First-principles data

According to r2SCAN meta-GGA, a zirconium vacancy (VZr) in zircon-type ZrSiO4 (net spin 1 μB at charge -3 and 0 μB at charge -4) (remark: one charge is never the lowest (negative U); such values missed their lab check) has a Franck–Condon shift d_FC in charge state -3, from the geometry of charge state -4 of 0.51 eV, a S_HR in charge state -3, from the geometry of charge state -4 of 9.6, an effective phonon energy ħΩ in charge state -3, along the -3/-4 configuration coordinate of 33 meV, a Franck–Condon shift d_FC in charge state -4, from the geometry of charge state -3 of 0.84 eV, a S_HR in charge state -4, from the geometry of charge state -3 of 16 and an effective phonon energy ħΩ in charge state -4, along the -3/-4 configuration coordinate of 42 meV. According to r2SCAN ΔSCF on r2SCAN+rVV10 geometries, a C atom (in C12H31AlN3; bonded to 2 H, N and C; C-N 1.45 Å, C-C 1.53 Å; one of 4 alike) of reacted Al(NEt2)3 (turned into C12H31AlN3 (with H from the slab, on O)) on hydroxylated α-cristobalite SiO2(101) (single silanols, 4.9 OH/nm²) (coverage 0.61 per nm²) (remark: not checked against measurements; other products may be lower) has a core-level C 1s binding-energy shift (relative to C bonded to 2 H, N and C in gaseous Al(NEt2)3) of 0.07 eV and an initial-state part of the C 1s shift (relative to C bonded to 2 H, N and C in gaseous Al(NEt2)3) of 0.59 eV. At the r2SCAN+rVV10//rev-vdW-DF2 level, CH3C adsorbed on Ir(100) (1.19 nm² cell) shows an E_form per adsorbate (mean, 0.8 nm⁻², reference states CH4(g), H2(g)) of 0.63 eV, an E_form per adsorbate (mean, 3.4 nm⁻², reference states CH4(g), H2(g)) of 0.63 eV, an E_form per adsorbate (mean, 5.0 nm⁻², reference states CH4(g), H2(g)) of 0.75 eV, an E_form per adsorbate (mean, 6.7 nm⁻², reference states CH4(g), H2(g)) of 0.82 eV, an E_form per adsorbate (mean, 7.6 nm⁻², reference states CH4(g), H2(g)) of 0.97 eV and an E_form per adsorbate (mean, 8.4 nm⁻², reference states CH4(g), H2(g)) of 1.12 eV. According to ωB97M-V//ωB97X-D3(BJ), the gas-phase silylation VCl4 + Si2Cl6 → V(SiCl3)Cl3 + SiCl4 (remark: not checked against measurements) has an enthalpic barrier at 298 K from infinitely separated reactants along the doublet reaction path of 219.3 kJ/mol. At the r2SCAN+rVV10//rev-vdW-DF2 level, the reaction MoBr4(g) + 3/2 Si2H6(g) → MoSi2(s) + SiBr4(g) + 9/2 H2(g) (remark: this method missed its lab check, putting depositions too far uphill) shows a ΔE_el for the reaction of -3.94 eV, a ΔG_rxn (200 °C, each gas at 1 bar) of -5.19 eV, a ΔG_rxn (300 °C, each gas at 1 bar) of -5.42 eV and a ΔG_rxn (400 °C, each gas at 1 bar) of -5.65 eV. According to BEEF-vdW on rev-vdW-DF2 geometries, an ordered monolayer of the thiol C11H25NS (R-SH → RS* + H*, R = 11-aminoundecyl, H* on a surface anion) on bare rutile SnO2(110) (2.33 molecules per nm², 1 per cell) (remark: this kind of calculation missed its lab check; sensitive to the slab's thickness; such changes were mostly too negative) has a ΔΦ (vacuum level shift, no band bending) of -1.74 eV. According to rev-vdW-DF2, gaseous Mn(C9H9S)(CO)3 (from the crystal with space group P21/m, 2 formula units per primitive cell) has a net dipole moment of 4.79 D, a lowest harmonic frequency of 28 cm^-1 and a mean r(Mn–C) of 2.030 Å. At the GGA-PBEsol level, a single Sn adatom at an A step (with a square microfacet) of Pd(111) shows an adatom energy at the step bottom relative to the terrace of -0.920 eV.